monoclinic RhPoBr (space group C2/m, #12), atomically thin sheet, 1 layer by HSE06+D3 => valence band maximum below the vacuum level 5.89 eV